Calculated properties

r2SCAN+rVV10 run on La2Ge2Bi (Cmmm, orthorhombic) (remark: metallic, and in good metals electrons carry most of the heat) finished: ratio of bulk modulus to shear modulus = 3.14, speed of longitudinal sound waves = 3.44 km/s, shear-wave speed c_s = 1.62 km/s, average speed of sound = 1.83 km/s, θ_Debye = 181 K, κ_min = 0.41 W m-1 K-1
r2SCAN+rVV10 run on MgRb2At4 (I4/mmm, tetragonal) finished: electron mass m* in the basal (ab) plane = 0.26 m₀, conduction-band effective mass along c = 0.49 m₀